Calculated properties

[r2SCAN+rVV10] Tl3Ca2Cl7 (space group Cmmm, No. 65): E(VB) − E(VB−1) = 0.02 eV
[DFT-r2SCAN] FrSb(PO4)2 (space group P-3, No. 147): E(VB) − E(VB−1) = 0.00 eV
[r2SCAN+rVV10] C15H13NO3 (space group P-1, No. 2): E(VB) − E(VB−1) = 0.19 eV
[r2SCAN+rVV10] C6H6ClO2PSn (space group P-1, No. 2): E(VB) − E(VB−1) = 0.07 eV
[DFT-r2SCAN] BaI2·2H2O (space group C2/c): E(VB) − E(VB−1) = 0.12 eV
[DFT-r2SCAN] Na3(CO3)F (space group R-3c, No. 167): E(VB) − E(VB−1) = 0.13 eV
[DFT-r2SCAN] NdCrO4Cl (space group C2/m): E(VB) − E(VB−1) = 0.29 eV
[DFT-r2SCAN] Fr2Ga2As2O7 (space group Imm2, No. 44): E(VB) − E(VB−1) = 0.23 eV
[DFT-r2SCAN] CdVSbO6 (space group P-31c, No. 163): E(VB) − E(VB−1) = 0.10 eV
[r2SCAN+rVV10] CsLiHgTe2 (space group I-4m2): E(VB) − E(VB−1) = 0.00 eV
[DFT-r2SCAN] NaAlOSe (space group Pmc21, No. 26): E(VB) − E(VB−1) = 0.00 eV
[DFT-r2SCAN] MgZnSi2O6 (space group Pbca): E(VB) − E(VB−1) = 0.00 eV
[r2SCAN+rVV10] CsAgBaBr4 (space group P21/m, No. 11): E(VB) − E(VB−1) = 0.00 eV
[DFT-r2SCAN] CsIn3 (space group I-4m2): E(VB) − E(VB−1) = 0.40 eV
[r2SCAN+rVV10] PbPdBr6 (space group C2/c, No. 15): E(VB) − E(VB−1) = 0.00 eV
[r2SCAN+rVV10] Tl3PrY2Se6 (space group C2/m, No. 12): E(VB) − E(VB−1) = 1.03 eV
[DFT-r2SCAN] Y2WO4(TeO3)2 (space group C2/c): E(VB) − E(VB−1) = 0.03 eV
[DFT-r2SCAN] Y2SiO5 (space group Pnma): E(VB) − E(VB−1) = 0.00 eV
[r2SCAN+rVV10] C14H14N2O3 (space group P-1, No. 2): E(VB) − E(VB−1) = 0.09 eV
[DFT-r2SCAN] ZnP2 (space group Pna21): E(VB) − E(VB−1) = 0.00 eV
[DFT-r2SCAN] BaZnPF (space group P4/nmm, No. 129): E(VB) − E(VB−1) = 0.00 eV
[r2SCAN+rVV10] TiP2O6F2 (space group P-3): E(VB) − E(VB−1) = 0.03 eV
[r2SCAN+rVV10] AgMg2InSe4 (space group I-42m, No. 121): E(VB) − E(VB−1) = 0.00 eV
[DFT-r2SCAN] Sr6CeO8 (space group Fm-3m, No. 225): E(VB) − E(VB−1) = 0.00 eV